DFT results

crystal; case; theory; remark; result
gas-phase transition state for the protolysis VOCl₃ + (CH₃)₂NNH₂ → VO(CH₃N(CH₃)NH)Cl₂ + HCl; S = 0 pathway; ωB97X-D3(BJ); -; "magnitude of the imaginary frequency 190 cm-1; total Hirshfeld charge on the first reactant's atoms -0.49 e"
activated complex in the gas-phase protolytic reaction between AlH(CH₃)₂ and CH₃CH₂OH that yields Al(CH₃CH₂O)(CH₃)₂ and H₂; S = 0 pathway; ωB97X-D3(BJ); -; "magnitude of the imaginary frequency 1234 cm-1; Al-H distance (additional bond between the two reactants) 1.81 Å; Al-H Mayer bond order (additional bond between the two reactants) 0.21; total Hirshfeld charge on the first reactant's atoms -0.01 e"
activated complex of the insertion AlCl₃(g) + GeH₂(g) → Al(GeH₂Cl)Cl₂(g); singlet pathway, elementary step 2 of 2; ωB97X-D3(BJ); -; "magnitude of the imaginary frequency 59 cm-1; total Hirshfeld charge on the first reactant's atoms -0.12 e"
transition state of the gas-phase protolysis Ta(N(CH3)2)5 + N2H4 → Ta(N(CH3)2)4(NH2NH) + HN(CH3)2; S = 0 pathway; ωB97X-D3(BJ); -; "magnitude of the imaginary frequency 1395 cm-1; total Hirshfeld charge on the first reactant's atoms 0.00 e"
the transition state of the gas-phase protolysis Rh(CH2CHCH2)3 + CH3SH → Rh(CH2CHCH2)2(CH3S) + CH3CHCH2; singlet path; ωB97X-D3(BJ); -; "magnitude of the imaginary frequency 1236 cm-1; total Hirshfeld charge on the first reactant's atoms 0.00 e"
transition state of the gas-phase ligand exchange Co(acac)2 + BCl3 → Co(acac)Cl + BCl2OC(CH3)(CHC(CH3)(O)); "quartet path, step 2 of 2; acac: acetylacetonate"; ωB97X-D3(BJ); -; "magnitude of the imaginary frequency 45 cm-1; total Hirshfeld charge on the first reactant's atoms 0.27 e; net spin population on the first reactant's atoms 2.91"
transition state of the gas-phase ligand exchange Ni(Me-amd)2 + AlH3 → NiH(Me-amd) + AlH2(Me-amd); "singlet path, step 1 of 2; Me-amd: N,N'-dimethylacetamidinate"; ωB97X-D3(BJ); spin-contaminated; "magnitude of the imaginary frequency 62 cm-1; Ni-Al distance (additional bond between the two reactants) 2.63 Å; Ni-Al Mayer bond order (additional bond between the two reactants) 0.20; total Hirshfeld charge on the first reactant's atoms 0.23 e; magnitude of the net spin population on the first reactant's atoms 0.05"
activated complex in the gas-phase protolytic reaction between TaCl₄F and HF that yields TaCl₃F₂ and HCl; S = 0 pathway; ωB97X-D3(BJ); -; "magnitude of the imaginary frequency 625 cm-1; total Hirshfeld charge on the first reactant's atoms 0.02 e"
transition state of the gas-phase oxygen transfer Rh(EtCp) + N2O → RhO(EtCp) + N2; reaction path with spin multiplicity 3; ωB97X-D3(BJ); -; "magnitude of the imaginary frequency 614 cm-1; Rh-N distance (additional bond between the two reactants) 2.26 Å; Rh-N Mayer bond order (additional bond between the two reactants) 0.34; total Hirshfeld charge on the first reactant's atoms 0.34 e; net spin population on the first reactant's atoms 1.02"
transition structure for RuHF(CO)₄ formation from Ru(CO)₄ and HF by gas-phase oxidative addition; S = 0 pathway; ωB97X-D3(BJ); -; "magnitude of the imaginary frequency 1315 cm-1; total Hirshfeld charge on the first reactant's atoms 0.22 e"
the transition state of the gas-phase protolysis TaCp(CO)4 + HBr → TaBr(CO)4 + CpH; singlet path; ωB97X-D3(BJ); -; "magnitude of the imaginary frequency 119 cm-1; Ta-H distance (additional bond between the two reactants) 2.21 Å; Ta-H Mayer bond order (additional bond between the two reactants) 0.14; total Hirshfeld charge on the first reactant's atoms 0.47 e"
the transition state of the gas-phase ligand exchange ReF6 + TiCl4 → ReClF5 + TiCl3F; doublet path, step 1 of 2; ωB97X-D3(BJ); -; "magnitude of the imaginary frequency 110 cm-1; total Hirshfeld charge on the first reactant's atoms 0.00 e; net spin population on the first reactant's atoms 1.00"
transition state for the gas-phase abstraction reaction WOF₄ + GeH₃ → WOF₃ + GeH₃F; along the doublet reaction coordinate; ωB97X-D3(BJ); -; "magnitude of the imaginary frequency 598 cm-1; W-Ge distance (additional bond between the two reactants) 3.75 Å; W-Ge Mayer bond order (additional bond between the two reactants) 0.25; total Hirshfeld charge on the first reactant's atoms -0.15 e; net spin population on the first reactant's atoms 0.40"
activated complex in the gas-phase protolytic reaction between Pt(CH₃O)₂F₄ and CH₃OH that yields Pt(CH₃O)₃F₃ and HF; reaction path with spin multiplicity 3; ωB97X-D3(BJ); -; "magnitude of the imaginary frequency 130 cm-1; total Hirshfeld charge on the first reactant's atoms -0.27 e; net spin population on the first reactant's atoms 1.00"
the second transition state in the aqueous cleavage of the Hf-O bond of Hf(OH)3-OHf(OH)3 (a cluster model of HfO2) by H3PO4; "3 further explicit waters, etchant at 1 mol/L, a path on which the metal first binds the new group; at this point: Hf-O breaks"; B3LYP-D4/C-PCM; -; magnitude of the imaginary frequency 76 cm-1
transition state of the gas-phase oxidative addition IrCp + CH3OH → IrH(CH3O)Cp; S = 0 pathway; ωB97X-D3(BJ); -; "magnitude of the imaginary frequency 1160 cm-1; total Hirshfeld charge on the first reactant's atoms 0.01 e"
the transition state of the gas-phase oxidative addition Mo(CH2CHCHCH2)2 + SiH2Cl2 → Mo(CH2CHCHCH2)2(SiH2Cl)Cl; triplet path; ωB97X-D3(BJ); -; "magnitude of the imaginary frequency 85 cm-1; C-Si distance (additional bond between the two reactants) 2.54 Å; C-Si Mayer bond order (additional bond between the two reactants) 0.31; total Hirshfeld charge on the first reactant's atoms 0.10 e; net spin population on the first reactant's atoms 1.84"
transition state of the gas-phase abstraction Rh(MeCp)(chd) + Br → Rh(cyclo[C(CH2)CHCHCHCH])(chd) + HBr; "doublet path; chd: 1,3-cyclohexadiene"; ωB97X-D3(BJ); -; "magnitude of the imaginary frequency 180 cm-1; total Hirshfeld charge on the first reactant's atoms 0.21 e; net spin population on the first reactant's atoms 0.83"
activated complex in the gas-phase protolytic reaction between Ti(CH₃O)₂F₂ and CH₃OH that yields Ti(CH₃O)₃F and HF; S = 0 pathway; ωB97X-D3(BJ); -; "magnitude of the imaginary frequency 370 cm-1; total Hirshfeld charge on the first reactant's atoms -0.06 e"
Ga(C₂H₅)₃ + GeH₄ → GaH(C₂H₅)₂ + GeH₃CH₂CH₃ ligand-exchange transition state in the gas phase; S = 0 pathway; ωB97X-D3(BJ); -; "magnitude of the imaginary frequency 355 cm-1; Ga-Ge distance (additional bond between the two reactants) 2.68 Å; Ga-Ge Mayer bond order (additional bond between the two reactants) 0.32; total Hirshfeld charge on the first reactant's atoms 0.01 e"
TS2 for cleavage of the W–O bond of the WO₃ model cluster WO₂(OH)-OWO₂OH by H₂SO₄ in water; "3 further explicit waters, etchant at 1 mol/L, its parts already together, a path on which the metal first binds the new group; at this point: W-O forms"; B3LYP-D4/C-PCM; -; "magnitude of the imaginary frequency 52 cm-1; angle between the forming bond and the bond to the leaving group 77 degrees"
the transition state of the gas-phase protolysis Ni(dmap)2 + CH3OH → Ni(CH3O)(dmap) + Hdmap; "singlet path; Hdmap: 1-dimethylamino-2-propanol, dmap: 1-dimethylamino-2-propoxide"; ωB97X-V; spin-contaminated; "magnitude of the imaginary frequency 380 cm-1; total Hirshfeld charge on the first reactant's atoms 0.17 e; magnitude of the net spin population on the first reactant's atoms 0.04"
transition state of the gas-phase protolysis WH2Cp2 + HBr → WHCp2Br + H2; S = 0 pathway; ωB97X-D3(BJ); -; "magnitude of the imaginary frequency 609 cm-1; W-H distance (additional bond between the two reactants) 2.42 Å; W-H Mayer bond order (additional bond between the two reactants) 0.16; total Hirshfeld charge on the first reactant's atoms 0.54 e"
transition state for the gas-phase silylation reaction ReCl₅ + SiHCl₃ → Re(SiCl₃)Cl₄ + HCl; reaction path with spin multiplicity 3; ωB97X-D3(BJ); -; "magnitude of the imaginary frequency 807 cm-1; Re-H distance (additional bond between the two reactants) 1.85 Å; Re-H Mayer bond order (additional bond between the two reactants) 0.24; total Hirshfeld charge on the first reactant's atoms -0.07 e; net spin population on the first reactant's atoms 1.96"